Calculations on Cu3Ga3Al2P2Se6 [I-43m] with r²SCAN+rVV10 yield a modulus of rigidity of 36 GPa and a Young's modulus of elasticity of 94 GPa. Calculations on tetragonal Pd3Hg5Te [P-4m2] with r²SCAN+rVV10 yield a modulus of rigidity of 20 GPa and a Young's modulus of elasticity of 56 GPa. Calculations on monoclinic Cr6Se2S7 [Cc] with r²SCAN+rVV10 yield a modulus of rigidity of 52 GPa and a Young's modulus of elasticity of 131 GPa. Calculations on Ti8VCo [P4/m] with r²SCAN yield a modulus of rigidity of 47 GPa and a Young's modulus of elasticity of 124 GPa. Calculations on orthorhombic La4NiTi2N7 [Immm] with r²SCAN yield a modulus of rigidity of 66 GPa and a Young's modulus of elasticity of 172 GPa. Calculations on hexagonal CoNbN2 [P63mc] with r²SCAN yield a modulus of rigidity of 80 GPa and a Young's modulus of elasticity of 215 GPa. With r²SCAN, we obtain for tetragonal Ba2Mn3ZnGe4 [P4/nmm] a modulus of rigidity of 45 GPa and a Young's modulus of elasticity of 107 GPa. Calculations on tetragonal BaV4O6 [P4/mmm] with r²SCAN yield a modulus of rigidity of 123 GPa and a Young's modulus of elasticity of 302 GPa. Calculations on rhombohedral Li4Cu3NiO7F [R3m] with r²SCAN+U yield a modulus of rigidity of 28 GPa and a Young's modulus of elasticity of 79 GPa. Calculations on monoclinic Ho2CrO5 [C2/c] with r²SCAN+U yield a modulus of rigidity of 49 GPa and a Young's modulus of elasticity of 123 GPa. With r²SCAN+U, we obtain for zincblende cobalt monoxide [F-43m] a modulus of rigidity of 36 GPa and a Young's modulus of elasticity of 100 GPa. Experiment gives CoO (Fm-3m) a shear modulus of 72 GPa (polycrystal, 298 K) and a Young's modulus of 170 GPa. With r²SCAN, we obtain for hexagonal TiMnSn4 [P6222] a modulus of rigidity of 34 GPa and a Young's modulus of elasticity of 88 GPa.